According to GGA-PBE, Hf2ZrTi2N5 in R-3m, no. 166 (under uniaxial strain of +1.5% in the [0001] direction, other dimensions fixed) has an average DOS within approximately ±0.2 eV of the Fermi level of 0.407 states/eV per atom, a total energy per atom referenced to zero strain of 3.169 meV/atom and a stress along the uniaxial loading direction (positive for tension) of 6.387 GPa.